Crystal	Method	Remark	Em of the substitutional Th–Ir vacancy pair [eV]
lattice diffusion of Th in Ir	rev-vdW-DF2	the same calculation in r2SCAN missed its lab check	2.44